Al₂GaInSb₄ (#160) was studied in PBEsol (remark: without LO-TO splitting), where its highest optical phonon frequency at Γ equals 319 cm⁻¹.

Within PBEsol, IrGa₂ (#123) (remark: doubtful) is found to have a Fermi velocity averaged over the Fermi surface of 6.947 10⁵ m/s.

Within HSE06@PBE, ordered Ge₀.₂₅Si₀.₇₅O₂ (#44) is found to have a calculated electronic band gap of 5.57 eV.

Within PBE+D3, ZnCdMgO₃ (#8) is found to have a calculated smallest direct gap of 0.863 eV.